Computed values

Task: estimate the HSE03+SOC result for Mg4Cd2STe5 (P3m1).
Answer: calculated bandgap 0.00 eV

Task: estimate the DD-RSH-CAM result for C8H8N4O2 (P21/c) (at 1 GPa).
Answer: calculated bandgap 7.33 eV